Calculated properties

Formula, Symmetry, Case, Method, Remark, Result
Zr₃TiN₄, R-3m, Znᵢ center, r2SCAN, -, binding energy for single-Zn insertion -6.63 eV; insertion voltage for a single Zn atom -3.31 V; change in cell volume induced by one extra zinc atom 19.6 Å^3; ΔM_tot of the cell on adding one Zn atom 0.00 μ_B
Nb₃B₂, P4/mbm, Znᵢ center, r2SCAN, "with one B atom pushed out of its site, with the framework broken", binding energy for single-Zn insertion -4.76 eV
TaGe, P2₁3, Znᵢ center, r2SCAN, -, binding energy for single-Zn insertion -2.45 eV; insertion voltage for a single Zn atom -1.22 V; change in cell volume induced by one extra zinc atom 14.6 Å^3; ΔM_tot of the cell on adding one Zn atom 0.00 μ_B
Zr₃Zn₂O, P4₁32, Znᵢ center, r2SCAN, -, binding energy for single-Zn insertion -1.88 eV; insertion voltage for a single Zn atom -0.94 V; change in cell volume induced by one extra zinc atom 18.0 Å^3; ΔM_tot of the cell on adding one Zn atom -1.72 μ_B
WC-type NbN, -, Znᵢ center, r2SCAN, -, binding energy for single-Zn insertion -8.18 eV; insertion voltage for a single Zn atom -4.09 V; change in cell volume induced by one extra zinc atom 15.6 Å^3; ΔM_tot of the cell on adding one Zn atom 0.00 μ_B
LaAu₂In₄, Pnma, Znᵢ center, r2SCAN, -, binding energy for single-Zn insertion -1.02 eV; insertion voltage for a single Zn atom -0.51 V; change in cell volume induced by one extra zinc atom 21.6 Å^3; ΔM_tot of the cell on adding one Zn atom 0.00 μ_B
Hf₂AlN MAX phase, -, Znᵢ center, r2SCAN, -, binding energy for single-Zn insertion -0.18 eV; insertion voltage for a single Zn atom -0.09 V; change in cell volume induced by one extra zinc atom 7.9 Å^3; ΔM_tot of the cell on adding one Zn atom 0.00 μ_B
SrLaNi₈B₂, P6/mmm, Znᵢ center, r2SCAN, "with one Ni atom pushed out of its site, with the framework broken", binding energy for single-Zn insertion -0.82 eV
Sc4ZrN5, Immm, interstitial Zn, r2SCAN, -, binding energy for single-Zn insertion -6.83 eV; insertion voltage for a single Zn atom -3.41 V; change in cell volume induced by one extra zinc atom 16.1 Å^3; ΔM_tot of the cell on adding one Zn atom 0.00 μ_B
Cr₅N₆, P6₃/mcm, Znᵢ center, r2SCAN, may include the filling of a band, binding energy for single-Zn insertion -0.88 eV; insertion voltage for a single Zn atom -0.44 V